{"compound": "HfSnO₄", "space_group": "Cmmm, orthorhombic", "method": "hybrid DFT (HSE06)", "total magnetic moment per atom [Bohr magnetons per atom]": 0.0}